DFT results

formula	space group	system	theory	result
YScIrNi	F-43m	-	PBEsol+DMFT	highest long-lived on-site d-electron moment in the paramagnetic (PM) phase 0.095 μ_B; max. instantaneous d moment 0.996 μ_B; quasi-particle mass in units of the bare band mass 1.159
Sc4Mn5RuSn2	C2/m	-	PBEsol+DMFT	highest long-lived on-site d-electron moment in the paramagnetic (PM) phase 3.201 μ_B; max. instantaneous d moment 3.427 μ_B
Rb2CrCl4	I4/mmm	-	PBEsol+DMFT	highest long-lived on-site d-electron moment in the paramagnetic (PM) phase 3.924 μ_B; max. instantaneous d moment 3.978 μ_B
NbMoCN	R3m	-	PBEsol+DMFT	highest long-lived on-site d-electron moment in the paramagnetic (PM) phase 0.125 μ_B; max. instantaneous d moment 1.737 μ_B; quasi-particle mass in units of the bare band mass 1.124
SrCaIr2Fe2Si4	C222	-	PBEsol+DMFT	highest long-lived on-site d-electron moment in the paramagnetic (PM) phase 0.430 μ_B; max. instantaneous d moment 1.734 μ_B; quasi-particle mass in units of the bare band mass 1.360
Cr2Fe3CoGa2C2	Fmmm	-	PBEsol+DMFT	highest long-lived on-site d-electron moment in the paramagnetic (PM) phase 1.188 μ_B; max. instantaneous d moment 2.286 μ_B; quasi-particle mass in units of the bare band mass 2.859
LiCuAl2O4	R-3m	1 + 1 superlattice	PBEsol+DMFT	highest long-lived on-site d-electron moment in the paramagnetic (PM) phase 0.000 μ_B; max. instantaneous d moment 0.363 μ_B
PbVO2H	P4/mmm	on the lattice of BaVO2H	PBEsol+DMFT	highest long-lived on-site d-electron moment in the paramagnetic (PM) phase 1.813 μ_B; max. instantaneous d moment 2.186 μ_B; quasi-particle mass in units of the bare band mass 5.473
TiGaSi	Cmcm	+0.8% uniaxial strain along [010]	PBEsol+DMFT	highest long-lived on-site d-electron moment in the paramagnetic (PM) phase 0.126 μ_B; max. instantaneous d moment 1.637 μ_B; quasi-particle mass in units of the bare band mass 1.125
MnCoNi10	C2/m	-	PBEsol+DMFT	highest long-lived on-site d-electron moment in the paramagnetic (PM) phase 3.537 μ_B; max. instantaneous d moment 3.696 μ_B
HfZr2TiO8	Pm	+2% biaxial strain in the (001) plane	PBEsol+DMFT	highest long-lived on-site d-electron moment in the paramagnetic (PM) phase 0.000 μ_B; max. instantaneous d moment 1.177 μ_B
Co2Al2Si	P-3m1	-	PBEsol+DMFT	highest long-lived on-site d-electron moment in the paramagnetic (PM) phase 0.118 μ_B; max. instantaneous d moment 1.313 μ_B; quasi-particle mass in units of the bare band mass 1.269